Relaxed structures from a DFT study of the reaction O-SiH2Cl* + H2O → O-SiH2(OH)* + HCl (co-reactant's ligand exchange; following O-H* + SiH2Cl2 → O-SiH2Cl* + HCl; the grafted Si is bonded to one O of the surface) on amorphous InGaZnO4 with 6.9 OH per nm²

They can include metastable forms and reference structures, such as a clean host or a free molecule. Learned potentials proposed many of the starting structures, and made any amorphous part.

A slab (ClGa12H17In12O56SiZn12), relaxed in r2SCAN+rVV10 with the first 49 atoms held:
111
Lattice="10.829 0 0 0.3179 10.7511 0 0 0 27.5" pbc="T T F"
H 6.159 1.301 6.038
H 9.985 6.903 6
O 6.706 1.677 6.732
H 1.831 8.44 6.737
O 10.09 6.826 6.95
O 8.868 9.608 7.05
H 6.772 5.285 7.134
O 2.513 8.651 7.381
H 3.297 10.146 7.561
Zn 3.717 7.121 7.902
Zn 6.086 3.032 8.03
O 6.423 4.947 7.963
O 2.601 5.678 8.016
In 7.698 0.346 8.124
Zn 0.766 6.134 8.088
Ga 9.493 8.29 8.071
O 3.888 10.652 8.162
O 5.386 7.717 8.442
O 4.489 2.702 9.114
O 0.259 7.92 9.051
O 1.716 3.176 9.243
Zn 1.709 9.127 9.236
Ga 4.83 9.322 9.173
O 7.258 2.042 9.269
In 2.622 1.39 9.402
H 9.552 5.044 9.396
O 10.501 5.272 9.447
O 6.345 10.305 9.376
O 8.415 7.617 9.45
In 3.377 4.463 9.578
In 6.727 6.307 9.645
O 9.246 10.389 9.787
O 0.994 0.127 9.881
O 3.435 8.629 10.243
In 5.629 1.426 10.6
O 8.09 4.944 10.619
O 4.987 5.459 10.582
Ga 10.218 0.599 10.681
O 9.913 2.411 10.734
Zn 8.079 2.971 10.749
In 10.23 7.105 10.838
In 7.68 9.351 10.783
In 0.573 3.853 10.89
O 3.678 0.929 11.12
O 2.184 5.177 11.183
Zn 4.381 7.154 11.381
O 6.287 7.765 11.385
O 6.467 2.804 11.964
Zn 2.419 8.977 11.968
O 0.553 8.526 11.857
O 6.565 0.07 11.957
O 1.533 2.365 12.132
O 10.402 5.537 12.212
Zn 5.678 4.579 12.281
Ga 8.685 4.977 12.431
O 9.958 0.345 12.517
O 8.757 8.311 12.468
Ga 2.907 1.191 12.867
O 3.315 7.315 12.909
Ga 7.104 7.532 13.067
Ga 10.279 9.345 13.106
O 8.908 3.306 13.22
O 7.19 5.706 13.222
In 2.33 5.411 13.278
O 3.084 10.104 13.309
In 10.749 2.134 13.473
In 6.592 1.273 13.571
O 4.281 4.583 13.651
O 4.493 1.637 13.874
Zn 4.114 8.62 14.149
O 6.025 8.432 14.242
O 1.659 1.331 14.451
O 0.958 4.052 14.546
Ga 4.735 3.221 14.765
O 10.916 9.513 14.792
O 1.448 6.537 14.873
O 7.892 10.711 14.863
Ga 8.44 3.407 15.019
O 6.629 2.916 15.109
Zn 1.876 10.286 15.173
H 1.922 7.29 15.286
O 9.739 2.139 15.487
Ga 7.063 9.224 15.542
O 9.144 4.972 15.618
O 8.349 7.94 15.733
O 2.944 8.711 15.736
Ga 0.283 5.364 15.78
In 1.504 2.539 16.104
Zn 8.894 0.573 16.166
Zn 10.315 8.493 16.248
O 3.62 3.177 16.267
H 3.371 8.814 16.592
H 3.622 4.032 16.722
Ga 8.629 6.399 16.666
H 6.834 1.907 16.809
O 1.437 0.664 17.025
Cl 4.677 6.215 16.981
O 10.437 6.724 16.974
O 6.189 9.774 17.054
O 1.014 4.271 17.208
O 7.293 1.3 17.421
O 10.028 10.087 17.408
H 0.627 0.403 17.487
H 6.694 0.512 17.463
H 6.013 9.064 17.678
H 6.053 3.923 17.961
O 7.513 6.048 18.035
H 0.572 4.335 18.059
H 9.525 9.962 18.217
Si 6.091 5.369 18.275
H 5.6 5.647 19.639

A slab (ClGa12H17In12O56SiZn12), relaxed in r2SCAN+rVV10 with the first 49 atoms held:
111
Lattice="10.829 0 0 0.3179 10.7511 0 0 0 27.5" pbc="T T F"
H 6.159 1.301 6.038
H 9.985 6.903 6
O 6.706 1.677 6.732
H 1.831 8.44 6.737
O 10.09 6.826 6.95
O 8.868 9.608 7.05
H 6.772 5.285 7.134
O 2.513 8.651 7.381
H 3.297 10.146 7.561
Zn 3.717 7.121 7.902
Zn 6.086 3.032 8.03
O 6.423 4.947 7.963
O 2.601 5.678 8.016
In 7.698 0.346 8.124
Zn 0.766 6.134 8.088
Ga 9.493 8.29 8.071
O 3.888 10.652 8.162
O 5.386 7.717 8.442
O 4.489 2.702 9.114
O 0.259 7.92 9.051
O 1.716 3.176 9.243
Zn 1.709 9.127 9.236
Ga 4.83 9.322 9.173
O 7.258 2.042 9.269
In 2.622 1.39 9.402
H 9.552 5.044 9.396
O 10.501 5.272 9.447
O 6.345 10.305 9.376
O 8.415 7.617 9.45
In 3.377 4.463 9.578
In 6.727 6.307 9.645
O 9.246 10.389 9.787
O 0.994 0.127 9.881
O 3.435 8.629 10.243
In 5.629 1.426 10.6
O 8.09 4.944 10.619
O 4.987 5.459 10.582
Ga 10.218 0.599 10.681
O 9.913 2.411 10.734
Zn 8.079 2.971 10.749
In 10.23 7.105 10.838
In 7.68 9.351 10.783
In 0.573 3.853 10.89
O 3.678 0.929 11.12
O 2.184 5.177 11.183
Zn 4.381 7.154 11.381
O 6.287 7.765 11.385
O 6.467 2.804 11.964
Zn 2.419 8.977 11.968
O 0.559 8.509 11.885
O 6.597 0.084 11.968
O 1.536 2.356 12.121
O 10.399 5.538 12.21
Zn 5.673 4.569 12.283
Ga 8.676 4.985 12.435
O 9.955 0.34 12.522
O 8.762 8.31 12.471
Ga 2.891 1.19 12.865
O 3.308 7.323 12.904
Ga 7.095 7.544 13.07
Ga 10.274 9.336 13.095
O 8.904 3.312 13.208
O 7.181 5.719 13.215
In 2.305 5.438 13.272
O 3.05 10.109 13.321
In 10.736 2.176 13.433
In 6.53 1.248 13.612
O 4.239 4.576 13.617
O 4.443 1.646 13.887
O 6.023 8.485 14.182
Zn 4.109 8.607 14.172
O 1.596 1.318 14.456
O 0.953 4.073 14.518
Ga 4.725 3.249 14.756
O 1.334 6.605 14.811
O 10.777 9.613 14.847
O 6.598 2.948 15.02
Ga 8.4 3.388 15.012
O 7.411 0.011 15.068
Zn 1.892 10.274 15.168
H 1.871 7.283 15.278
O 9.733 2.129 15.45
O 9.112 4.984 15.548
Zn 9.191 0.321 15.729
Ga 0.223 5.382 15.735
O 2.897 8.693 15.732
Ga 6.887 9.22 15.658
O 8.257 7.995 15.857
In 1.447 2.565 16.075
O 3.598 3.144 16.267
Zn 10.242 8.479 16.333
Cl 4.835 6.05 16.458
H 3.483 8.792 16.499
H 3.63 3.985 16.747
Ga 8.547 6.372 16.65
O 5.609 9.274 16.917
O 10.367 6.7 16.966
O 1.448 0.699 17.059
O 0.971 4.295 17.167
H 5.365 10.151 17.275
O 10.044 10.151 17.386
H 0.643 0.425 17.528
H 4.246 1.628 17.468
H 3.169 0.615 17.806
O 4.119 0.796 17.942
H 0.545 4.376 18.025
O 7.451 5.802 17.953
H 9.413 10.116 18.111
Si 5.887 5.92 18.267
H 5.387 4.673 18.89
H 5.508 7.113 19.045

A slab (ClGa12H17In12O56SiZn12), relaxed in r2SCAN+rVV10 with the first 49 atoms held:
111
Lattice="10.829 0 0 0.3179 10.7511 0 0 0 27.5" pbc="T T F"
H 6.159 1.301 6.038
H 9.985 6.903 6
O 6.706 1.677 6.732
H 1.831 8.44 6.737
O 10.09 6.826 6.95
O 8.868 9.608 7.05
H 6.772 5.285 7.134
O 2.513 8.651 7.381
H 3.297 10.146 7.561
Zn 3.717 7.121 7.902
Zn 6.086 3.032 8.03
O 6.423 4.947 7.963
O 2.601 5.678 8.016
In 7.698 0.346 8.124
Zn 0.766 6.134 8.088
Ga 9.493 8.29 8.071
O 3.888 10.652 8.162
O 5.386 7.717 8.442
O 4.489 2.702 9.114
O 0.259 7.92 9.051
O 1.716 3.176 9.243
Zn 1.709 9.127 9.236
Ga 4.83 9.322 9.173
O 7.258 2.042 9.269
In 2.622 1.39 9.402
H 9.552 5.044 9.396
O 10.501 5.272 9.447
O 6.345 10.305 9.376
O 8.415 7.617 9.45
In 3.377 4.463 9.578
In 6.727 6.307 9.645
O 9.246 10.389 9.787
O 0.994 0.127 9.881
O 3.435 8.629 10.243
In 5.629 1.426 10.6
O 8.09 4.944 10.619
O 4.987 5.459 10.582
Ga 10.218 0.599 10.681
O 9.913 2.411 10.734
Zn 8.079 2.971 10.749
In 10.23 7.105 10.838
In 7.68 9.351 10.783
In 0.573 3.853 10.89
O 3.678 0.929 11.12
O 2.184 5.177 11.183
Zn 4.381 7.154 11.381
O 6.287 7.765 11.385
O 6.467 2.804 11.964
Zn 2.419 8.977 11.968
O 0.559 8.507 11.887
O 6.592 0.081 11.964
O 1.536 2.357 12.115
O 10.399 5.537 12.211
Zn 5.673 4.573 12.279
Ga 8.677 4.983 12.436
O 9.959 0.341 12.523
O 8.761 8.311 12.473
Ga 2.891 1.186 12.865
O 3.311 7.322 12.906
Ga 7.095 7.541 13.07
Ga 10.277 9.337 13.099
O 8.899 3.306 13.206
O 7.18 5.715 13.216
In 2.306 5.441 13.272
O 3.053 10.108 13.317
In 10.746 2.177 13.438
In 6.541 1.25 13.6
O 4.246 4.582 13.622
O 4.455 1.648 13.879
O 6.019 8.477 14.186
Zn 4.104 8.618 14.173
O 1.615 1.327 14.449
O 0.963 4.073 14.521
Ga 4.715 3.246 14.752
O 1.344 6.606 14.819
O 10.778 9.609 14.851
O 7.432 0.019 15.049
Ga 8.409 3.386 15.012
O 6.6 2.925 15.064
Zn 1.888 10.292 15.204
H 1.877 7.287 15.287
O 9.737 2.13 15.448
O 9.119 4.983 15.539
Ga 6.904 9.224 15.639
Zn 9.213 0.32 15.732
Ga 0.233 5.379 15.738
O 2.908 8.708 15.74
O 8.257 7.984 15.843
In 1.463 2.556 16.088
O 3.608 3.15 16.28
Zn 10.24 8.476 16.337
Cl 4.818 6.09 16.49
H 3.478 8.846 16.513
Ga 8.55 6.366 16.643
H 6.223 1.75 16.732
H 3.622 4.008 16.731
O 5.636 9.426 16.9
O 1.408 0.687 17.019
O 10.367 6.695 16.966
O 0.981 4.296 17.169
H 5.681 10.339 17.238
H 4.888 1.894 17.436
O 9.998 10.136 17.393
H 0.629 0.435 17.537
O 5.728 1.418 17.497
O 7.453 5.782 17.939
H 0.551 4.377 18.025
H 9.338 10.101 18.09
Si 5.898 5.927 18.28
H 5.383 4.692 18.913
H 5.558 7.131 19.061

A slab (ClGa12H17In12O56SiZn12), relaxed in r2SCAN+rVV10 with the first 49 atoms held:
111
Lattice="10.829 0 0 0.3179 10.7511 0 0 0 27.5" pbc="T T F"
H 6.159 1.301 6.038
H 9.985 6.903 6
O 6.706 1.677 6.732
H 1.832 8.44 6.737
O 10.09 6.826 6.95
O 8.868 9.608 7.05
H 6.772 5.285 7.134
O 2.513 8.651 7.381
H 3.297 10.146 7.561
Zn 3.717 7.121 7.902
Zn 6.086 3.032 8.03
O 6.423 4.947 7.963
O 2.601 5.678 8.016
In 7.698 0.346 8.124
Zn 0.766 6.134 8.088
Ga 9.493 8.29 8.071
O 3.888 10.652 8.162
O 5.386 7.717 8.442
O 4.489 2.702 9.114
O 0.259 7.92 9.051
O 1.716 3.176 9.243
Zn 1.709 9.127 9.236
Ga 4.83 9.322 9.173
O 7.258 2.042 9.269
In 2.622 1.39 9.402
H 9.552 5.044 9.396
O 10.501 5.272 9.447
O 8.415 7.617 9.45
O 6.345 10.305 9.376
In 3.377 4.463 9.578
In 6.727 6.307 9.645
O 9.246 10.39 9.787
O 0.994 0.127 9.881
O 3.435 8.628 10.243
In 5.629 1.426 10.6
O 8.09 4.944 10.619
O 4.987 5.459 10.582
Ga 10.218 0.599 10.681
O 9.913 2.411 10.734
Zn 8.079 2.971 10.749
In 10.23 7.105 10.838
In 7.68 9.351 10.783
In 0.573 3.853 10.89
O 3.678 0.929 11.12
O 2.184 5.177 11.183
Zn 4.381 7.154 11.381
O 6.286 7.765 11.385
O 6.467 2.804 11.964
Zn 2.419 8.978 11.968
O 0.558 8.507 11.886
O 6.599 0.08 11.967
O 1.533 2.358 12.119
O 10.399 5.542 12.211
Zn 5.661 4.564 12.286
Ga 8.676 4.989 12.433
O 9.968 0.343 12.526
O 8.753 8.316 12.484
Ga 2.897 1.191 12.866
O 3.315 7.319 12.911
Ga 7.086 7.539 13.068
Ga 10.278 9.34 13.095
O 8.91 3.317 13.196
O 7.174 5.717 13.215
In 2.304 5.434 13.273
O 3.053 10.106 13.32
In 10.76 2.182 13.466
In 6.548 1.259 13.597
O 4.234 4.567 13.626
O 4.471 1.653 13.846
O 6.02 8.483 14.206
Zn 4.098 8.62 14.166
O 1.632 1.332 14.454
O 1.012 4.057 14.538
Ga 4.713 3.245 14.769
O 1.299 6.607 14.79
O 10.767 9.603 14.853
Ga 8.409 3.386 14.998
O 7.409 0.021 15.075
O 6.607 2.929 15.056
Zn 1.869 10.302 15.197
H 1.84 7.279 15.258
O 9.704 2.111 15.423
O 9.128 4.982 15.53
Ga 6.952 9.201 15.631
Zn 9.211 0.312 15.74
Ga 0.244 5.348 15.744
O 2.879 8.695 15.722
O 8.272 7.965 15.903
In 1.617 2.565 16.108
O 3.7 3.058 16.318
Zn 10.275 8.455 16.34
Cl 5.015 6.105 16.393
H 3.357 8.8 16.552
Ga 8.586 6.335 16.678
H 6.176 1.726 16.761
H 4.224 2.407 16.869
O 1.444 0.675 17.013
O 10.398 6.68 16.98
O 5.768 9.55 16.984
O 0.922 4.237 17.162
H 5.426 0.506 17.345
O 5.504 1.484 17.417
O 10.017 10.12 17.392
H 0.658 0.454 17.532
H 5.797 8.892 17.683
H 0.56 4.337 18.046
O 7.525 5.765 18.012
H 9.371 10.078 18.102
Si 5.944 5.569 18.179
H 5.573 4.166 18.448
H 5.388 6.49 19.199

A slab (ClGa12H15In12O55SiZn12), relaxed in r2SCAN+rVV10 with the first 49 atoms held:
108
Lattice="10.829 0 0 0.3179 10.7511 0 0 0 27.5" pbc="T T F"
H 6.159 1.301 6.038
H 9.985 6.903 6
O 6.706 1.677 6.732
H 1.832 8.44 6.737
O 10.09 6.826 6.95
O 8.868 9.608 7.05
H 6.772 5.285 7.134
O 2.513 8.651 7.381
H 3.297 10.146 7.561
Zn 3.717 7.121 7.902
Zn 6.086 3.032 8.03
O 6.423 4.947 7.963
O 2.601 5.678 8.016
In 7.698 0.346 8.124
Zn 0.766 6.134 8.088
Ga 9.493 8.29 8.071
O 3.888 10.652 8.162
O 5.386 7.717 8.442
O 4.489 2.702 9.114
O 0.259 7.92 9.051
O 1.716 3.176 9.243
Zn 1.709 9.127 9.236
Ga 4.83 9.322 9.173
O 7.258 2.042 9.269
In 2.622 1.39 9.402
H 9.552 5.044 9.396
O 10.501 5.272 9.447
O 8.415 7.617 9.45
O 6.345 10.305 9.376
In 3.377 4.463 9.578
In 6.727 6.307 9.645
O 9.246 10.39 9.787
O 0.994 0.127 9.881
O 3.435 8.628 10.243
In 5.629 1.426 10.6
O 8.09 4.944 10.619
O 4.987 5.459 10.582
Ga 10.218 0.599 10.681
O 9.913 2.411 10.734
Zn 8.079 2.971 10.749
In 10.23 7.105 10.838
In 7.68 9.351 10.783
In 0.573 3.853 10.89
O 3.678 0.929 11.12
O 2.184 5.177 11.183
Zn 4.381 7.154 11.381
O 6.286 7.765 11.385
O 6.467 2.804 11.964
Zn 2.419 8.978 11.968
O 0.559 8.508 11.886
O 6.597 0.081 11.962
O 1.538 2.36 12.115
O 10.397 5.539 12.211
Zn 5.66 4.563 12.295
Ga 8.673 4.987 12.435
O 9.961 0.341 12.523
O 8.757 8.311 12.479
Ga 2.9 1.19 12.865
O 3.319 7.318 12.913
Ga 7.088 7.544 13.071
Ga 10.274 9.337 13.096
O 8.911 3.314 13.204
O 7.173 5.719 13.214
In 2.309 5.434 13.274
O 3.056 10.105 13.319
In 10.75 2.176 13.44
In 6.558 1.255 13.598
O 4.231 4.556 13.647
O 4.474 1.637 13.854
O 6.027 8.483 14.211
Zn 4.111 8.621 14.165
O 1.616 1.327 14.443
O 0.999 4.068 14.534
Ga 4.732 3.225 14.773
O 1.318 6.611 14.799
O 10.783 9.604 14.848
O 6.61 2.939 15.033
Ga 8.411 3.383 15.009
O 7.778 10.744 15.014
Zn 1.883 10.293 15.181
H 1.859 7.281 15.269
O 9.736 2.125 15.438
O 9.126 4.981 15.543
Ga 6.947 9.226 15.644
Zn 9.22 0.32 15.732
Ga 0.243 5.366 15.744
O 2.902 8.702 15.729
O 8.273 7.974 15.891
In 1.512 2.561 16.087
O 3.67 2.992 16.312
Zn 10.267 8.466 16.331
Cl 4.998 6.045 16.409
H 3.402 8.844 16.542
Ga 8.582 6.35 16.672
H 4.059 2.286 16.845
O 1.454 0.681 17.017
O 10.396 6.691 16.977
O 5.774 9.583 16.98
O 0.926 4.255 17.17
O 10.028 10.132 17.389
H 0.673 0.433 17.532
H 5.739 8.865 17.618
H 0.501 4.328 18.028
O 7.529 5.788 18.019
H 9.369 10.085 18.087
Si 5.962 5.507 18.171
H 5.665 4.075 18.388
H 5.362 6.345 19.234

A slab (Ga12H16In12O56SiZn12), relaxed in r2SCAN+rVV10 with the first 49 atoms held:
109
Lattice="10.829 0 0 0.3179 10.7511 0 0 0 27.5" pbc="T T F"
H 6.159 1.301 6.038
H 9.985 6.903 6
O 6.706 1.677 6.732
H 1.831 8.44 6.737
O 10.09 6.826 6.95
O 8.868 9.608 7.05
H 6.772 5.285 7.134
O 2.513 8.651 7.381
H 3.297 10.146 7.561
Zn 3.717 7.121 7.902
Zn 6.086 3.032 8.03
O 6.423 4.947 7.963
O 2.601 5.678 8.016
In 7.698 0.346 8.124
Zn 0.766 6.134 8.088
Ga 9.493 8.29 8.071
O 3.888 10.652 8.162
O 5.386 7.717 8.442
O 4.489 2.702 9.114
O 0.259 7.92 9.051
O 1.716 3.176 9.243
Zn 1.709 9.127 9.236
Ga 4.83 9.322 9.173
O 7.258 2.042 9.269
In 2.622 1.39 9.402
H 9.552 5.044 9.396
O 10.501 5.272 9.447
O 6.345 10.305 9.376
O 8.415 7.617 9.45
In 3.377 4.463 9.578
In 6.727 6.307 9.645
O 9.246 10.389 9.787
O 0.994 0.127 9.881
O 3.435 8.629 10.243
In 5.629 1.426 10.6
O 8.09 4.944 10.619
O 4.987 5.459 10.582
Ga 10.218 0.599 10.681
O 9.913 2.411 10.734
Zn 8.079 2.971 10.749
In 10.23 7.105 10.838
In 7.68 9.351 10.783
In 0.573 3.853 10.89
O 3.678 0.929 11.12
O 2.184 5.177 11.183
Zn 4.381 7.154 11.381
O 6.287 7.765 11.385
O 6.467 2.804 11.964
Zn 2.419 8.977 11.968
O 0.561 8.506 11.883
O 6.574 0.073 11.965
O 1.55 2.357 12.117
O 10.393 5.532 12.209
Zn 5.664 4.574 12.285
Ga 8.674 4.974 12.441
O 9.974 0.343 12.524
O 8.76 8.322 12.458
Ga 2.909 1.184 12.873
O 3.304 7.307 12.903
Ga 7.106 7.546 13.083
Ga 10.279 9.339 13.093
O 8.903 3.284 13.192
O 7.176 5.717 13.215
In 2.299 5.421 13.275
O 3.068 10.095 13.332
In 10.768 2.177 13.44
In 6.56 1.292 13.57
O 4.235 4.561 13.621
O 4.468 1.644 13.887
O 6.013 8.479 14.231
Zn 4.1 8.589 14.161
O 1.641 1.321 14.455
O 0.976 4.055 14.523
Ga 4.734 3.244 14.773
O 1.283 6.596 14.79
O 10.823 9.604 14.837
O 7.546 0.052 14.935
O 6.609 2.943 15.033
Ga 8.413 3.349 15.001
H 1.823 7.307 15.213
Zn 1.911 10.282 15.208
O 9.773 2.135 15.454
O 9.128 4.949 15.496
O 8.361 7.932 15.527
Ga 7.093 9.257 15.521
Zn 9.298 0.323 15.729
Ga 0.213 5.354 15.735
O 2.86 8.622 15.695
H 5.218 5.598 15.873
In 1.499 2.558 16.09
O 3.625 3.111 16.278
Zn 10.282 8.42 16.268
Ga 8.49 6.369 16.495
H 3.266 8.43 16.554
O 1.404 0.67 17.005
H 3.777 3.787 16.952
O 10.288 6.662 16.965
O 6.272 9.502 17.134
O 0.971 4.29 17.169
H 5.919 10.389 17.248
Si 5.495 6.003 17.291
O 9.937 10.046 17.359
O 7.092 5.987 17.545
H 5.323 8.249 17.511
H 0.663 0.423 17.574
O 4.767 7.426 17.595
H 0.547 4.376 18.027
H 9.224 9.975 18
H 4.838 4.992 18.172

A slab (Ga12H16In12O56SiZn12), relaxed in r2SCAN+rVV10 with the first 49 atoms held:
109
Lattice="10.829 0 0 0.3179 10.7511 0 0 0 27.5" pbc="T T F"
H 6.159 1.301 6.038
H 9.985 6.903 6
O 6.706 1.677 6.732
H 1.832 8.44 6.737
O 10.09 6.826 6.95
O 8.868 9.608 7.05
H 6.772 5.285 7.134
O 2.513 8.651 7.381
H 3.297 10.146 7.561
Zn 3.717 7.121 7.902
Zn 6.086 3.032 8.03
O 6.423 4.947 7.963
O 2.601 5.678 8.016
In 7.698 0.346 8.124
Zn 0.766 6.134 8.088
Ga 9.493 8.29 8.071
O 3.888 10.652 8.162
O 5.386 7.717 8.442
O 4.489 2.702 9.114
O 0.259 7.92 9.051
O 1.716 3.176 9.243
Zn 1.709 9.127 9.236
Ga 4.83 9.322 9.173
O 7.258 2.042 9.269
In 2.622 1.39 9.402
H 9.552 5.044 9.396
O 10.501 5.272 9.447
O 8.415 7.617 9.45
O 6.345 10.305 9.376
In 3.377 4.463 9.578
In 6.727 6.307 9.645
O 9.246 10.39 9.787
O 0.994 0.127 9.881
O 3.435 8.628 10.243
In 5.629 1.426 10.6
O 8.09 4.944 10.619
O 4.987 5.459 10.582
Ga 10.218 0.599 10.681
O 9.913 2.411 10.734
Zn 8.079 2.971 10.749
In 10.23 7.105 10.838
In 7.68 9.351 10.783
In 0.573 3.853 10.89
O 3.678 0.929 11.12
O 2.184 5.177 11.183
Zn 4.381 7.154 11.381
O 6.286 7.765 11.385
O 6.467 2.804 11.964
Zn 2.419 8.978 11.968
O 0.561 8.507 11.882
O 6.591 0.079 11.968
O 1.538 2.36 12.121
O 10.4 5.541 12.212
Zn 5.67 4.572 12.292
Ga 8.68 4.98 12.435
O 9.969 0.345 12.526
O 8.763 8.319 12.464
Ga 2.894 1.188 12.863
O 3.298 7.316 12.903
Ga 7.104 7.541 13.071
Ga 10.282 9.34 13.089
O 8.911 3.301 13.19
O 7.185 5.717 13.219
In 2.308 5.429 13.282
O 3.043 10.106 13.326
In 10.761 2.181 13.459
In 6.545 1.267 13.592
O 4.259 4.599 13.655
O 4.457 1.649 13.859
O 5.998 8.467 14.184
Zn 4.088 8.606 14.161
O 1.638 1.339 14.462
O 0.977 4.065 14.532
Ga 4.726 3.232 14.762
O 1.322 6.597 14.836
O 10.8 9.611 14.841
O 7.43 0.034 15.047
O 6.601 2.95 15.016
Ga 8.401 3.363 14.992
Zn 1.896 10.3 15.201
H 1.861 7.272 15.302
O 9.722 2.113 15.436
O 9.119 4.956 15.517
O 8.305 7.967 15.647
Ga 6.954 9.217 15.577
Zn 9.223 0.308 15.721
Ga 0.214 5.353 15.75
O 2.914 8.698 15.747
In 1.559 2.575 16.102
O 3.647 3.128 16.27
Zn 10.262 8.438 16.283
Ga 8.498 6.372 16.536
H 4.955 6.566 16.512
H 3.453 8.815 16.541
O 1.43 0.691 17.027
H 3.934 3.726 16.993
O 10.303 6.676 16.967
O 5.785 9.303 16.965
O 0.932 4.27 17.183
O 9.983 10.083 17.37
H 5.743 10.177 17.36
H 0.636 0.453 17.526
O 7.185 5.942 17.675
Si 5.594 6.165 17.789
H 0.486 4.331 18.031
O 4.846 4.703 18.104
H 9.325 10.018 18.067
H 5.157 4.228 18.878
H 5.276 7.069 18.915
